Calculated properties

According to DFT (r2SCAN), C at the Σ11 (332)[1-10] symmetric tilt grain boundary in bcc W (most energetically favourable interstice, solute density of one atom per 0.94 nm²) (remark: this method missed its lab check) has an energy of the segregated solute minus that of the solute on an interstitial site in bulk W of -2.80 eV.
At the harmonic transition-state theory on rev-vdW-DF2 level, the decomposition of surface-bound Pt(CH2CHCH2)2 to surface-bound Pt(CH2CHCH2)(CH2CCH2) and hydrogen adatom on Pt(111) (remark: this method missed its lab check on barriers) shows a decadic logarithm of the forward rate coefficient in s⁻¹ at 200 °C of 7.2, a decadic logarithm of the forward rate coefficient in s⁻¹ at 300 °C of 8.3, a decadic logarithm of the forward rate coefficient in s⁻¹ at 400 °C of 9.1, a log10 of the reverse reaction rate per site in s⁻¹ at unit coverages and 300 °C of 6.7 and a log10 of the probability of reaction per surface impingement from the gas at 300 °C of 0.0.
According to DFT (r2SCAN), a Sn-for-Si substitution next to a P-for-Si substitution in α-quartz silicon(IV) oxide (M_tot = 0 μ_B at q = +1, M_tot = 1 μ_B at q = 0) (remark: other motions may carry the capture; one vibration describes it poorly; such barriers missed their lab check, and real ones can be far lower) has a Marcus electron-capture barrier, q = +1 of 0.11 eV.
According to G0W0@ωB97X-D3(BJ)//ωB97X-D3(BJ), gaseous ZrF4(PH3) (name: tetrafluoro(phosphine)zirconium) (remark: not checked against measurements) has an EB of occupied level 7 (numbered from the HOMO, degenerate levels grouped) of 15.8 eV, an EB of occupied level 8 (numbered from the HOMO, degenerate levels grouped) of 22.4 eV, an EB of occupied level 9 (numbered from the HOMO, degenerate levels grouped) of 34.9 eV, an EB of occupied level 10 (numbered from the HOMO, degenerate levels grouped) of 35.9 eV and an EB of occupied level 11 (numbered from the HOMO, degenerate levels grouped) of 40.0 eV.